HF-mediated Ga–O bond scission in the Ga2O3 model cluster Ga(OH)F(H2O)-OGa(OH)2(H2O) in water, 3 additional explicit water molecules, 1 M etchant, pathway in which the metal first binds the incoming group; LC-ωPBE-D3(BJ)/SMD//B3LYP-D4 (remark: this method missed its lab check; the change with temperature is unreliable; the metal has fewer neighbors than in many solids, so may react far more easily than its film; the metal may hold too few waters; ωB97M-V's barriers on metals are below measured ones; forms with a further bridge, which can be much lower, were left out); log10 of the Eyring rate constant per bond (s⁻¹) at 80 °C and 1 M etchant 7.2